When the step SiH(CH3)3* → Si(CH3)3* + H* on hfac-precovered Ru(0001) (1.3 hfac/nm²) (1.59 nm² cell, hfac: hexafluoroacetylacetonate) is calculated with harmonic transition-state theory on rev-vdW-DF2 (remark: this method missed its lab check on clean surfaces' barriers; any barrier to entering the layer is left out; no saddle was found on the path; may be too fast, as any rise to the separated fragments isn't counted), the log10 of the reaction probability per collision from the gas (300 °C, if the layer doesn't block it) is 0.0.